Relaxed structures from a DFT study of Ge on As's site at the As core of the 90° Shockley partial in GaAs (F-43m)

They can include metastable forms and reference structures, such as a clean host or a free molecule. Learned potentials proposed many of the starting structures, and made any amorphous part.

The defect in the dipole's cell (As287Ga288Ge, charge -1), relaxed in r2SCAN:
576
Lattice="19.6274 -19.6999 0.0151 21.968 19.6999 -0.0305 0 0 16.0337" pbc="T T T"
As 20.43 -16.826 0.011
Ga 22.722 -15.997 0.01
As 15.68 -13.53 0.01
As 22.624 -13.539 0.008
Ga 18.001 -12.71 0.012
As 10.981 -10.25 0.021
As 17.97 -10.249 0.008
Ga 20.29 -9.434 0.006
As 20.324 -6.976 0.007
As 27.205 -6.988 -0.003
Ga 22.642 -6.152 0.002
Ga 29.51 -6.19 0.013
Ga 8.595 -6.114 0.017
Ga 15.704 -6.138 0.001
As 8.503 -3.657 0.017
As 22.764 -3.693 0.001
As 29.565 -3.735 0.001
Ga 3.809 -2.865 0.015
Ga 18.192 -2.868 0
As 18.534 -0.425 0
Ga 1.105 0.415 0.022
As 35.446 2.826 0.005
As 21.146 2.869 -0.005
As 14.361 3 -0.01
Ga 16.644 3.749 -0.001
Ga 23.48 3.703 -0.01
Ga 37.753 3.71 -0.01
As 30.6 6.109 0.029
As 16.713 6.184 0.005
As 23.586 6.16 -0.004
Ga 19.006 6.99 -0.003
Ga 25.917 6.973 -0.001
Ga 32.938 6.959 -0.002
As 12.134 9.41 -0.014
As 19.024 9.436 0.001
As 25.949 9.436 -0.003
Ga 14.431 10.202 0.027
Ga 21.321 10.264 -0.007
Ga 28.274 10.263 0.009
As 21.28 12.719 -0.01
As 28.247 12.727 -0.006
Ga 16.685 13.465 -0.009
Ga 23.582 13.543 -0.012
As 23.473 15.998 -0.021
Ga 18.847 16.797 -0.018
As 3.447 -0.415 0.079
Ga 7.909 0.398 0.058
Ga 30.589 3.621 0.073
As 14.405 12.638 0.069
Ga 31.883 -3.009 0.199
Ga 13.889 0.618 0.269
As 32.451 -0.619 0.719
Ga 11.644 0.609 1.302
As 34.736 -0.615 1.754
Ga 12.179 -6.048 1.943
As 12.241 -3.566 1.852
As 28.785 -0.472 1.933
Ga 24.323 0.422 1.929
As 10.971 2.931 1.895
Ga 8.705 7.012 1.944
As 16.983 -16.816 2.014
Ga 19.287 -15.985 2.017
As 19.171 -13.533 2.013
As 26.047 -13.506 1.988
Ga 14.47 -12.745 2.016
Ga 21.477 -12.714 2.01
As 14.466 -10.261 2.009
As 21.441 -10.26 2.007
As 28.308 -10.257 1.988
Ga 30.617 -9.505 2
Ga 9.817 -9.386 2.029
Ga 16.801 -9.433 2.015
Ga 23.744 -9.432 2.006
As 30.607 -7.078 2.004
As 16.84 -6.964 2.019
As 23.772 -6.98 2.005
As 9.829 -6.894 2.017
Ga 19.178 -6.152 2.012
Ga 26.078 -6.171 1.998
As 5.024 -3.668 2.027
As 19.306 -3.693 2.017
As 26.17 -3.716 1.994
Ga 35.108 -3.036 2.01
Ga 21.643 -2.859 2.001
Ga 28.478 -2.929 2.004
Ga 14.685 -2.808 1.979
As 21.967 -0.411 1.987
Ga 17.501 0.41 2.03
Ga 39.28 0.43 1.978
As 4.238 2.872 2
As 17.72 2.867 2.003
As 24.64 2.87 1.986
Ga 34.15 3.569 2.007
Ga 20.023 3.696 2.002
Ga 27.018 3.663 1.988
Ga 6.493 3.753 1.96
Ga 13.214 3.819 1.968
As 27.091 6.136 1.998
As 34.101 6.074 1.994
As 13.272 6.238 2.001
As 20.131 6.152 2.001
Ga 29.438 6.947 2.038
Ga 15.577 6.982 2.011
Ga 22.439 6.985 2
As 15.583 9.416 2.027
As 22.474 9.444 2
As 29.463 9.435 2.014
Ga 17.872 10.24 2.007
Ga 24.788 10.27 2
As 17.832 12.686 2.007
As 24.761 12.732 1.995
Ga 20.116 13.522 1.997
Ga 27.079 13.572 2.001
As 20.005 15.975 1.986
Ga 22.284 16.815 1.983
As 21.964 19.272 1.99
Ga 32.892 -6.298 2.113
Ga 7.345 -2.79 2.064
As 15.211 -0.399 2.06
Ga 4.648 0.423 2.066
As 31.706 2.768 2.129
As 32.854 -3.868 2.232
As 7.032 -0.337 2.203
Ga 31.036 0.384 2.44
As 11.755 -0.36 3.632
Ga 11.192 -2.748 3.913
As 38.082 -0.429 3.92
Ga 27.65 0.4 3.894
Ga 35.697 0.412 3.883
Ga 9.859 3.802 3.924
As 9.848 6.233 3.941
As 20.441 -16.824 4.02
Ga 22.732 -15.995 4.022
As 15.676 -13.543 4.015
As 22.62 -13.544 4.015
Ga 17.999 -12.718 4.015
Ga 24.911 -12.721 4.008
As 10.982 -10.26 4.026
As 17.972 -10.259 4.013
As 24.867 -10.275 4.008
Ga 27.163 -9.476 3.997
Ga 13.304 -9.386 4.005
Ga 20.292 -9.441 4.011
As 20.329 -6.983 4.01
As 27.16 -7.044 4.004
As 13.324 -6.897 3.983
Ga 29.471 -6.331 4.009
Ga 22.643 -6.153 4.006
Ga 15.681 -6.108 4.021
Ga 8.674 -5.998 4.027
As 29.46 -3.917 3.998
As 36.238 -3.77 4.034
As 22.763 -3.698 4.002
As 15.778 -3.642 4.03
As 8.7 -3.491 4.031
Ga 3.784 -2.877 4.02
Ga 25.08 -2.876 3.996
Ga 18.161 -2.849 4.018
As 3.446 -0.422 4.02
As 25.346 -0.422 3.971
Ga 1.129 0.421 3.999
Ga 14.054 0.396 4.046
Ga 20.87 0.419 4.022
As 28.151 2.826 4.021
As 14.287 2.869 3.956
As 21.158 2.871 4.003
As 35.416 2.857 3.996
As 7.575 2.998 3.99
Ga 16.583 3.681 4.001
Ga 23.492 3.701 3.993
Ga 37.753 3.698 3.979
As 16.684 6.135 4.011
As 23.598 6.164 3.999
Ga 32.94 6.944 4.007
Ga 12.138 7.018 4.002
Ga 18.983 6.959 4.005
Ga 25.93 6.985 3.999
As 12.13 9.444 4.009
As 19.013 9.411 4.006
As 25.971 9.457 4
Ga 14.44 10.196 4.037
Ga 21.31 10.249 4.005
Ga 28.301 10.306 4.008
As 21.273 12.704 4.001
As 28.306 12.79 3.999
Ga 16.688 13.481 4.019
Ga 23.573 13.531 3.997
As 23.456 15.986 3.989
Ga 18.851 16.817 3.983
As 18.521 -0.407 4.076
Ga 30.574 3.606 4.126
As 30.597 6.097 4.069
As 14.422 12.624 4.078
Ga 31.671 -3.043 4.239
Ga 8.071 0.609 4.289
As 31.151 -0.638 4.766
Ga 10.31 0.6 5.327
As 28.849 -0.621 5.761
As 34.779 -0.48 5.929
Ga 39.251 0.418 5.933
As 10.942 2.923 5.905
As 16.959 -16.825 6.019
Ga 19.271 -15.997 6.022
As 19.161 -13.541 6.022
As 26.046 -13.504 6.026
Ga 14.507 -12.703 6.019
Ga 21.47 -12.723 6.021
As 21.433 -10.268 6.018
As 28.31 -10.26 6.002
As 14.485 -10.234 6.006
Ga 30.612 -9.481 6.03
Ga 9.818 -9.39 6.029
Ga 16.816 -9.423 6.015
Ga 23.735 -9.443 6.01
As 30.604 -7.053 6.038
As 16.855 -6.964 6.01
As 23.757 -6.994 6.013
As 9.828 -6.898 6.028
Ga 19.189 -6.152 6.013
Ga 26.063 -6.202 6.011
Ga 12.175 -6.05 6.007
As 26.129 -3.756 6.01
As 5 -3.698 6.016
As 19.318 -3.697 6.008
As 12.228 -3.563 6.005
Ga 28.431 -3.027 5.988
Ga 21.655 -2.865 6.009
Ga 35.076 -2.945 6.019
Ga 7.306 -2.81 6.014
As 21.986 -0.418 6.016
Ga 24.307 0.435 5.996
As 4.235 2.877 6.015
As 17.698 2.863 6.012
As 24.624 2.881 6.006
Ga 13.233 3.713 5.97
Ga 20.017 3.685 6.004
Ga 26.984 3.693 6.002
Ga 34.233 3.686 6.038
Ga 6.5 3.756 6.019
As 20.126 6.145 6.009
As 13.258 6.162 5.99
As 27.08 6.158 6.011
As 34.154 6.152 6.011
Ga 8.711 7.003 5.963
Ga 15.557 6.957 6.016
Ga 22.438 6.974 6.004
Ga 29.422 6.978 6.043
As 15.576 9.397 6.037
As 22.471 9.433 6.006
As 29.457 9.455 6.019
Ga 17.869 10.219 6.011
Ga 24.786 10.255 6.004
As 17.839 12.665 6.011
As 24.752 12.715 6
Ga 20.116 13.528 6.003
Ga 27.067 13.548 5.998
As 20.006 15.986 5.992
Ga 22.287 16.825 5.992
As 21.977 19.285 5.969
Ga 32.899 -6.286 6.092
Ga 14.641 -2.78 6.056
As 6.751 -0.4 6.095
Ga 4.471 0.414 6.057
Ga 17.323 0.418 6.072
As 31.908 2.821 6.146
As 32.863 -3.853 6.175
As 14.93 -0.33 6.197
Ga 32.548 0.432 6.466
As 10.2 -0.386 7.636
Ga 10.815 -2.773 7.913
As 25.503 -0.422 7.936
Ga 27.902 0.407 7.912
Ga 35.923 0.387 7.892
Ga 9.874 3.771 7.925
As 20.431 -16.825 8.029
Ga 22.722 -15.997 8.028
As 15.679 -13.531 8.028
As 22.624 -13.539 8.025
Ga 18 -12.71 8.029
Ga 24.907 -12.679 8.017
As 10.982 -10.247 8.037
As 17.97 -10.249 8.025
As 24.88 -10.236 8.017
Ga 13.315 -9.413 8.014
Ga 20.29 -9.434 8.023
Ga 27.184 -9.436 8.006
As 20.325 -6.976 8.023
As 27.203 -6.989 8.017
As 13.355 -6.94 7.99
Ga 22.643 -6.152 8.019
Ga 29.508 -6.196 8.037
Ga 8.596 -6.113 8.034
Ga 15.704 -6.138 8.017
As 36.224 -3.795 8.007
As 8.503 -3.657 8.034
As 15.832 -3.682 8.011
As 22.765 -3.693 8.017
As 29.562 -3.742 8.032
Ga 3.809 -2.865 8.032
Ga 18.192 -2.868 8.017
Ga 25.087 -2.864 8.012
As 18.533 -0.424 8.016
As 38.223 -0.437 7.969
Ga 1.106 0.415 8.041
Ga 20.854 0.42 7.999
As 35.442 2.827 8.024
As 7.631 2.879 7.999
As 21.146 2.869 8.012
As 28.192 2.853 7.981
As 14.361 3 8.007
Ga 16.644 3.749 8.016
Ga 23.479 3.704 8.011
Ga 37.752 3.709 8.006
As 30.601 6.115 8.039
As 9.842 6.204 7.961
As 16.713 6.184 8.022
As 23.586 6.161 8.014
Ga 12.14 6.98 7.992
Ga 19.006 6.99 8.015
Ga 25.917 6.973 8.019
Ga 32.939 6.962 8.016
As 12.134 9.409 8.003
As 19.025 9.436 8.019
As 25.949 9.436 8.015
Ga 14.431 10.203 8.04
Ga 21.321 10.263 8.011
Ga 28.274 10.263 8.026
As 21.281 12.718 8.008
As 28.247 12.727 8.011
Ga 16.685 13.464 8.007
Ga 23.583 13.543 8.005
As 23.473 15.998 7.997
Ga 18.845 16.798 7.998
As 3.448 -0.415 8.096
Ga 7.91 0.398 8.075
Ga 30.593 3.63 8.097
As 14.403 12.639 8.082
Ga 31.873 -3.005 8.24
Ga 13.889 0.618 8.286
As 32.405 -0.609 8.749
Ga 11.645 0.609 9.319
As 34.709 -0.619 9.761
As 12.242 -3.565 9.868
Ga 24.327 0.422 9.949
As 10.971 2.931 9.912
As 16.98 -16.816 10.03
Ga 19.284 -15.986 10.034
As 19.17 -13.533 10.03
As 26.046 -13.507 10.005
Ga 14.471 -12.74 10.034
Ga 21.476 -12.715 10.027
As 14.468 -10.258 10.026
As 21.44 -10.261 10.024
As 28.306 -10.26 10.005
Ga 30.615 -9.506 10.017
Ga 9.818 -9.385 10.046
Ga 16.802 -9.431 10.031
Ga 23.742 -9.433 10.024
As 30.604 -7.082 10.026
As 16.841 -6.963 10.036
As 23.77 -6.982 10.022
As 9.829 -6.893 10.033
Ga 19.179 -6.152 10.029
Ga 26.076 -6.171 10.019
Ga 12.179 -6.047 9.96
As 5.025 -3.669 10.044
As 19.306 -3.692 10.033
As 26.171 -3.717 10.015
Ga 35.089 -3.04 10.025
Ga 21.644 -2.859 10.018
Ga 28.478 -2.925 10.041
Ga 14.686 -2.808 9.995
As 28.812 -0.474 9.963
As 21.97 -0.411 9.999
Ga 17.502 0.41 10.048
Ga 39.269 0.429 9.992
As 4.238 2.871 10.017
As 17.719 2.868 10.021
As 24.644 2.87 10.003
Ga 34.139 3.579 10.025
Ga 20.023 3.696 10.02
Ga 27.023 3.662 10.018
Ga 6.492 3.753 9.977
Ga 13.214 3.82 9.985
As 27.094 6.135 10.016
As 34.105 6.082 10.011
As 13.272 6.238 10.018
As 20.131 6.152 10.019
Ga 8.704 7.01 9.961
Ga 15.576 6.984 10.026
Ga 22.44 6.985 10.019
As 15.582 9.418 10.041
As 22.474 9.444 10.017
As 29.464 9.434 10.03
Ga 17.87 10.241 10.024
Ga 24.789 10.27 10.018
As 17.83 12.688 10.024
As 24.761 12.732 10.013
Ga 20.114 13.523 10.013
Ga 27.079 13.571 10.018
As 20.003 15.977 10.002
Ga 22.282 16.816 9.999
As 21.956 19.272 10.003
Ga 32.889 -6.298 10.126
Ga 7.345 -2.79 10.081
As 15.211 -0.398 10.077
Ga 4.649 0.423 10.083
As 31.712 2.786 10.131
Ga 29.441 6.945 10.057
As 7.032 -0.337 10.22
As 32.843 -3.879 10.261
Ga 31.066 0.402 10.548
As 11.755 -0.36 11.649
Ga 11.193 -2.748 11.93
As 38.071 -0.429 11.933
Ga 27.658 0.378 11.932
Ga 35.68 0.407 11.906
Ga 9.859 3.801 11.941
As 20.438 -16.825 12.036
Ga 22.73 -15.996 12.039
As 15.675 -13.543 12.032
As 22.618 -13.546 12.031
Ga 17.998 -12.72 12.032
Ga 24.909 -12.724 12.024
As 10.983 -10.257 12.043
As 17.972 -10.26 12.03
As 24.864 -10.279 12.025
Ga 27.159 -9.48 12.014
Ga 13.305 -9.384 12.022
Ga 20.291 -9.442 12.028
As 27.155 -7.05 12.022
As 20.328 -6.984 12.027
As 13.325 -6.895 12
Ga 29.461 -6.326 12.027
Ga 22.641 -6.154 12.024
Ga 15.682 -6.107 12.038
Ga 8.674 -5.998 12.044
As 29.47 -3.923 12.02
As 36.23 -3.766 12.049
As 22.76 -3.7 12.019
As 15.779 -3.641 12.047
As 8.7 -3.491 12.048
Ga 3.783 -2.877 12.036
Ga 25.076 -2.876 12.015
Ga 18.162 -2.849 12.034
As 3.443 -0.422 12.035
As 25.346 -0.425 11.983
Ga 1.125 0.42 12.013
Ga 20.874 0.418 12.039
As 28.164 2.815 12.039
As 14.287 2.869 11.973
As 21.159 2.87 12.019
As 35.408 2.856 12.011
As 7.575 2.998 12.007
Ga 16.583 3.682 12.018
Ga 23.494 3.699 12.012
Ga 37.744 3.696 11.995
As 16.683 6.137 12.028
As 9.847 6.232 11.958
As 23.6 6.162 12.016
Ga 32.941 6.948 12.024
Ga 12.138 7.018 12.019
Ga 18.983 6.96 12.022
Ga 25.932 6.985 12.017
As 12.129 9.444 12.026
As 19.011 9.412 12.023
As 25.972 9.457 12.017
Ga 21.309 10.25 12.021
Ga 28.303 10.303 12.026
As 21.271 12.705 12.017
As 28.307 12.788 12.016
Ga 16.683 13.486 12.035
Ga 23.571 13.532 12.014
As 23.455 15.986 12.005
Ga 18.843 16.818 11.997
As 18.524 -0.406 12.092
Ga 14.054 0.396 12.063
Ga 30.592 3.605 12.148
As 30.6 6.098 12.086
Ga 14.439 10.196 12.053
As 14.419 12.622 12.093
Ga 31.667 -2.981 12.251
Ga 8.071 0.608 12.306
Ge 31.179 -0.636 12.79
Ga 10.31 0.599 13.344
As 28.867 -0.616 13.789
Ga 39.246 0.417 13.947
As 10.942 2.923 13.922
As 16.955 -16.826 14.034
Ga 19.267 -15.999 14.038
As 19.16 -13.542 14.039
As 26.045 -13.505 14.042
Ga 14.509 -12.697 14.036
Ga 21.468 -12.725 14.038
As 21.431 -10.269 14.035
As 28.31 -10.261 14.018
As 14.487 -10.23 14.023
Ga 30.61 -9.479 14.046
Ga 9.818 -9.39 14.047
Ga 16.818 -9.421 14.032
Ga 23.732 -9.444 14.027
As 16.855 -6.962 14.027
As 23.754 -6.996 14.03
As 9.828 -6.899 14.046
Ga 19.189 -6.151 14.03
Ga 26.059 -6.201 14.027
Ga 12.175 -6.05 14.024
As 26.128 -3.76 14.027
As 4.999 -3.699 14.032
As 19.317 -3.697 14.026
As 12.229 -3.563 14.022
Ga 28.421 -3.001 13.991
Ga 21.654 -2.865 14.026
Ga 35.067 -2.937 14.037
Ga 7.306 -2.81 14.031
As 34.786 -0.474 13.967
As 21.988 -0.419 14.033
Ga 24.31 0.431 14.012
As 4.234 2.876 14.031
As 17.698 2.864 14.028
As 24.629 2.878 14.022
Ga 13.233 3.713 13.987
Ga 20.017 3.685 14.02
Ga 26.992 3.69 14.012
Ga 6.499 3.755 14.036
As 20.126 6.145 14.025
As 13.258 6.162 14.007
As 27.082 6.156 14.028
As 34.159 6.159 14.027
Ga 8.71 7.002 13.98
Ga 15.556 6.958 14.033
Ga 22.438 6.973 14.02
As 22.47 9.433 14.022
As 29.458 9.452 14.038
Ga 17.868 10.221 14.028
Ga 24.786 10.256 14.021
As 17.837 12.667 14.026
As 24.751 12.715 14.016
Ga 20.113 13.529 14.019
Ga 27.066 13.548 14.014
As 20.003 15.987 14.006
Ga 22.285 16.825 14.007
As 21.974 19.285 13.983
As 30.605 -7.053 14.052
Ga 32.902 -6.287 14.112
Ga 14.641 -2.78 14.073
As 6.75 -0.401 14.112
Ga 4.47 0.413 14.073
Ga 17.325 0.418 14.088
Ga 34.232 3.694 14.056
Ga 29.425 6.974 14.061
As 15.574 9.399 14.054
As 32.861 -3.866 14.172
As 14.931 -0.33 14.214
As 31.921 2.83 14.174
Ga 32.524 0.417 14.46
As 10.199 -0.387 15.653
Ga 10.815 -2.773 15.93
Ga 27.897 0.392 15.872
Ga 35.942 0.389 15.909
Ga 9.874 3.771 15.942
Ga 24.907 -12.679 16.034
As 24.88 -10.236 16.033
Ga 13.314 -9.414 16.031
Ga 27.185 -9.434 16.021
As 13.355 -6.941 16.007
As 36.226 -3.795 16.02
As 15.832 -3.683 16.029
Ga 25.084 -2.862 16.022
As 25.498 -0.421 15.963
As 38.237 -0.438 15.992
Ga 20.856 0.419 16.016
As 28.188 2.842 15.995
As 7.63 2.879 16.016
As 9.842 6.204 15.978
Ga 12.14 6.98 16.009
